First-principles data

DFT (r2SCAN) run on CrMn (P4/mmm) finished: G = 80.4 GPa, Young's modulus = 187 GPa
r2SCAN+rVV10 run on AlB3O6 (P21) finished: G = 110 GPa, Young's modulus = 260 GPa
DFT (r2SCAN) run on Mn₂TaGa (#225) finished: G = 60 GPa, Young's modulus = 154 GPa
r2SCAN+rVV10 run on jacutingaite-type HgPd₂Se₃ finished: G = 24 GPa, Young's modulus = 65 GPa
DFT (PBE) run on Ti4ON4 (I4/m), no spin finished: G = 156 GPa, Young's modulus = 382 GPa
DFT (r2SCAN) run on TlAl₂PS₆ (#97) finished: G = 10 GPa, Young's modulus = 25 GPa
DFT (r2SCAN) run on Li₃RuZn₂ (#123) finished: G = 19 GPa, Young's modulus = 45 GPa
DFT (r2SCAN) run on TiVBe₄ (#164) finished: G = 130 GPa, Young's modulus = 296 GPa
r2SCAN+rVV10 run on PdAu2O4 (I41/a) finished: G = 25 GPa, Young's modulus = 64 GPa
r2SCAN+rVV10 run on TlPaS₃ (#62) finished: G = 21 GPa, Young's modulus = 55 GPa
r2SCAN+rVV10 run on AgAuHgP₂ (#63) finished: G = 20.6 GPa, Young's modulus = 56.7 GPa
DFT (r2SCAN) run on NiAuSn₂ (#164) finished: G = 40 GPa, Young's modulus = 108 GPa
DFT (r2SCAN) run on V₃GeN (#63) finished: G = 84 GPa, Young's modulus = 223 GPa
r2SCAN+rVV10 run on TlCu₂Br₃ (#36) finished: G = 7 GPa, Young's modulus = 18 GPa
DFT (r2SCAN) run on MgCu₂Be₃ (#160) finished: G = 97 GPa, Young's modulus = 229 GPa
r2SCAN+rVV10 run on Rb₂PdSe₂ (#71) finished: G = 16 GPa, Young's modulus = 40 GPa
DFT (PBE) run on CaOs₄B₄ (#86) finished: G = 84 GPa, Young's modulus = 226 GPa
DFT (r2SCAN) run on cubic Laves phase titanium diberyllide finished: G = 119.3 GPa, Young's modulus = 273 GPa
DFT (r2SCAN) run on FeB-type zirconium monogermanide finished: G = 75.8 GPa, Young's modulus = 191 GPa
r2SCAN+rVV10 run on Rb₂Zn₃S₄ (#72) finished: G = 19 GPa, Young's modulus = 49 GPa
DFT (r2SCAN) run on CsCuBr3 (Pm-3m) finished: G = 17 GPa, Young's modulus = 44 GPa
DFT (r2SCAN) run on Hf₂ZrB₆ (#194) finished: G = 246.6 GPa, Young's modulus = 558 GPa
DFT (r2SCAN) run on YZr₂B₅H (#166) finished: G = 176 GPa, Young's modulus = 402 GPa
r2SCAN+rVV10 run on ReOCl₄ (#79) finished: G = 8 GPa, Young's modulus = 20 GPa
DFT (r2SCAN) run on Sc(CN2)Br (Pmma) finished: G = 26 GPa, Young's modulus = 62 GPa
DFT (r2SCAN) run on hexagonal lanthanum trichloride finished: G = 18 GPa, Young's modulus = 46 GPa
DFT (r2SCAN) run on VCrGeC (#186) finished: G = 97 GPa, Young's modulus = 243 GPa
r2SCAN+rVV10 run on AgPbI₃ (#162) finished: G = 5 GPa, Young's modulus = 15 GPa
DFT (r2SCAN) run on Cs₁₃Bi₃F₄ (#229) finished: G = 7 GPa, Young's modulus = 17 GPa
r2SCAN+rVV10 run on strontium metavanadate (#12) finished: G = 21 GPa, Young's modulus = 53 GPa
DFT (r2SCAN) run on K2PdTeO5 (P21/m) finished: G = 20 GPa, Young's modulus = 52 GPa
DFT (r2SCAN) run on NiAs-type chromium(II) telluride (#194) finished: G = 20 GPa, Young's modulus = 55 GPa